1. ilmenite-type ZnTiO3 (R-3, No. 148), Ag_Zn center, 1 of 8 replaced: GGA-PBEsol substitution energy 3.7 eV
2. Mo6PtAl (P-4m2, No. 115), O_i^{0} center, calculated in a cell of 32 atoms: r²SCAN density of states within about 0.4 eV of the Fermi level 0.618 states/eV per atom
3. YBr3, V_Y^{0} center in a sheet, Br-rich case, periodic cell with 32 atoms: MACE-MPA-0 (machine-learned potential) formation energy 0.5 eV
4. ScCoGe, (10-10)-cut slab, about 11 Å thick, orientation given in the ordered crystal's axes, with hafnium in place of the outermost scandium: LDA (remark: doubtful) magnetic moment 0.0 μB per atom
5. Hf2PbC MAX phase: MACE-MPA-0 (machine-learned potential) volume 18 Å³ per atom
6. NbSnS2Se2 (P-1, No. 2): r²SCAN+D3(BJ) volume 24 Å³ per atom
7. In3Al3N5P (Cm, No. 8): r²SCAN0 computed widest gap near the Fermi level 1.043 eV, computed gap between filled and empty levels 1.043 eV
8. Fe8Co2Si (C2/m), (100) surface, 6.9 Å film: HISS work function 4.2 eV
9. In4Ga3Te6Se (P-1), neutral Te-on-Ga antisite (site 1 of 2), 28-atom cell: HSE density of states within about 0.4 eV of the Fermi level 0.375 states/eV per atom
10. Hf4NiGe4 (C2/m, No. 12): BEEF-vdW (remark: doubtful: it includes the strain energy of another functional's geometry) formation energy -0.6 eV per atom
11. Co2NiAgAl4(100) surface (Cmmm, No. 65), 9.1 Å thin film: HSE computed band gap 0.0 eV
12. Nb2Mo3Si10(010) surface (Fmmm, No. 69), 8.0 Å thin film: r²SCAN work function 4.4 eV
13. Pt4Cu3Al3(11-20) surface (P3m1, No. 156), 6.2 Å thin film: r²SCAN+SOC (remark: doubtful) density of states within about 0.2 eV of the Fermi level 0.399 states/eV per atom
14. Zr3Co2Zn (P4/mmm, No. 123), N_i^{0} center, calculated in a cell of 24 atoms: GGA-PBEsol density of states within about 0.4 eV of the Fermi level 0.868 states/eV per atom
15. NaCuC2(110) surface (P4/mmm, No. 123), 15.8 Å thin film: PBEsol+D3(BJ) electron affinity 4.0 eV
16. In2Ga2AlAs5 (I-4m2, No. 119): HSE formation energy -0.4 eV per atom